α-SiO2 (cristobalite) (101) with 4.9 surface Si-H per nm², etch step (*O)3SiH + H2O(g) → (*O)2SiH(OH) + *OH (H2O breaking the Si-O back bond), 1.63 nm² surface cell by r2SCAN+rVV10 -> Si-O distance at the transition state (a bond that the reaction forms) 1.83 Å, O-H distance at the transition state (a bond that the reaction forms) 1.13 Å, oxygen–hydrogen separation in the transition state for the bond that breaks 1.30 Å, silicon–oxygen separation in the transition state for the bond that breaks 1.86 Å, lower bound for the imaginary wavenumber at the transition state 783 1/cm
adsorbate-free anatase TiO2(101), reaction SiH(NMe2)3 → SiH(NMe2)2* + NMe2* (dissociative adsorption), 1.16 nm² supercell by r2SCAN+rVV10 -> saddle-point distance R(Si···O) of the bond formed in the reaction 1.74 Å, saddle-point distance R(N···Ti) of the bond formed in the reaction 2.10 Å, saddle-point distance R(Si···N) of the bond broken in the reaction 2.24 Å